compound & space group & case & functional & remark & result \\
\hline
Ir(111) with fcc-site O at one-quarter-monolayer coverage in a (2×2) arrangement & - & band of the skeletal bend at CH bonded to two C and Ru (mixed with the antisymmetric Ru-C stretch of CH bonded to two C and Ru; skeletal bend at C bonded to two C, Ir and Ru; the lower in wavenumber of 2 such; 4 modes per cell) at the reacting site after the step RuCp2 → C10H9Ru* + H* (RuCp2 dissociates at a C-H bond of a ring), 1.0 nm² cell & rev-vdW-DF2 & not checked against measurements; the product may have lower forms & IR intensity per cell with the field normal to the surface 2.3 km/mol \\
HfO₄Zr & Pc & Al–Sc defect pair (Al_Zr–Sc_Hf), polar orthorhombic phase, Hf and Zr in alternate (001) planes, charge -1, spin 1/2, about C1 symmetry, nucleus: Zr with 7 O at 2.03 to 2.31 Å, 4.72 Å from the atom with the most spin & DD-PBE0 on HSE06 geometries & this charge is never the stable one; the isotropic part is numerically unsure by about 3 MHz; the isotropic part lacks core polarization & ⁹¹Zr isotropic hyperfine coupling constant -2.77 MHz \\
a-Ga-Zn-O (cation ratio Ga:Zn = 2:1) & - & O atom (bonded to 2 Ga and 1 Zn; 3.23 Å from the defect) at interstitial H (charge +1; as a hydroxyl; nearest metals Ga at 2.3 Å, Ga at 2.6 Å, Ga at 2.7 Å, Ga at 3.1 Å and Ga at 3.3 Å) & HSE06 on r²SCAN geometries & such values missed their lab check; a learned potential made the glass; includes a lasting rearrangement of the glass & ¹⁷O quadrupolar coupling constant C_Q 6.52 MHz \\
aminated m-HfO₂(001) with 3.8 bridging NH₂/nm² and 3.8 bridging OH/nm² & - & F atom (bonded to 2 Hf of the surface) of reacted F2 (split into F (on N) and F (on Hf)), coverage 0.95 per nm² & r²SCAN on r²SCAN+rVV10 geometries & the surface is metastable, as it has a lower form; other products may be lower & ground-state QTAIM charge of F -0.77 e; Bader charge of F with the core hole (hole charge included) -0.02 e; number of electrons gained by the adsorbate on core-hole formation from Bader analysis, which overestimates the charge transfer 0.21 \\
NiSi & Pnma & interstitial P, another low site, P takes a site of Ni and pushes that atom out, P next to 3 Ni and 4 Si, host Ni displaced off the lattice sites, 0.54 Å from the nearest ideal Ni site & r²SCAN & not checked against measurements; the lowest interstitial has a host atom off its site, which may take a high barrier to reach & ΔE vs. r2SCAN ground-state site (P coordinated by 5 Ni + 2 Si, one Si relocated to the Ni sublattice, off-site host Ni), excl. ZPE 0.01 eV \\
α-cristobalite SiO₂(101) with a single-silanol density of 4.9 nm⁻² & - & band of the Si-O stretch of OH bonded to Si (mixed with the motion of the slab's own bonds; the higher in wavenumber of 2 such; one mode per cell) at the reacting site after the step O-H* + Hf(MeCp)2Me(OMe) → O-Hf(MeCp)2(OMe)* + CH4, 1.6 nm² cell & r²SCAN+rVV10 & the product may have lower forms & contribution of the assigned motion to the band 70 % \\
a-Ga-Zn-O (cation ratio Ga:Zn = 1:2) & - & Ga atom (bonded to 5 O; 3.39 Å from the defect) at an O vacancy holding two H (charge 0; as two H on metals; the missing O was bonded to 2 Ga and 1 Zn; nearest metals Zn at 1.7 Å, Ga at 2.3 Å, Ga at 2.3 Å, Zn at 3.4 Å and Ga at 3.4 Å) & r²SCAN & not checked against measurements; a learned potential made the glass; with the core hole its sign may differ & Ga 1s BE shift (initial state only) vs. mean Ga BE of the defect-free film 0.19 eV; ΔE_B(Ga 1s, initial state) with respect to the same site in the defect-free cell 0.27 eV \\
La₂Si₂O₇ glass & - & one He atom, at one cell's bottleneck, in a ring of 4 La and 4 O atoms, centred 1.65 Å from the nearest atom of the undisturbed glass, closest contact He to O 2.08 Å & r²SCAN+rVV10 & not checked against measurements; a learned potential made the glass; bonds of the glass change & permeation barrier (highest point on the lowest-barrier path through the glass, relative to the free gas) 0.91 eV; diffusion barrier (highest point on the lowest-barrier path through the glass, relative to the lowest-energy site) 0.80 eV; ΔZPE (permeation barrier) 0.06 eV \\
V2N & P-31m & interstitial C, another low site, C takes a site of N and pushes that atom out, C next to 6 V, host N displaced off the lattice sites, 0.01 Å from the nearest ideal N site & r²SCAN & rough, from a coarse k-mesh & relaxation volume 5.1 Å3 \\
reaction Ti(N(CH3)2)Cl* → TiCl* + N(CH3)2* on Si/Ti-terminated C54-TiSi2(131) (axes a < b < c) & - & - & harmonic transition-state theory on optB88-vdW//rev-vdW-DF2 & the same calculation in rev-vdW-DF2 missed its lab check on barriers; the saddle has no imaginary mode on a rigid slab & log10 of the forward rate coefficient in s⁻¹ at 200 °C -1.5; log10 of the forward rate coefficient in s⁻¹ at 300 °C 1.0; log10 of the forward rate coefficient in s⁻¹ at 400 °C 2.8; log10(k_rev/s⁻¹) at 300 °C, per site at unit coverages 9.4 \\
Zn/Ge co-substituted wurtzite GaN with cation-site fractions of 12.5% Zn and 12.5% Ge & - & stress-free, one quasi-random Ga36Zn6Ge6N48 cell, uniform polarization reversal through the layered hexagonal structure & LDA & not checked against measurements & polarization switching barrier 443.2 meV per formula unit; relative energy of the reversed state (initial state = 0, dopants not redistributed) -0.5 meV per formula unit; P_s along c (ΔP/2) 136.7 μC/cm2 \\
shorted metal-ferroelectric-metal structure of Pca2_1 HfO₂(111) with Ru(0001) as top and bottom electrodes & - & 6 cation planes thick, hcp Ru strained to fit the film, abrupt single-domain model, polarization counted from cubic fluorite, with 1/2 O removed and 1/2 F added for each outermost cation at its top interface, polarized toward the top interface & r²SCAN+rVV10 & not checked against measurements; includes any change in the interface's reconstruction & energy change from the stoichiometric interface (relative to O2 and F2 at 0 K, uncorrected) -0.18 eV per O replaced \\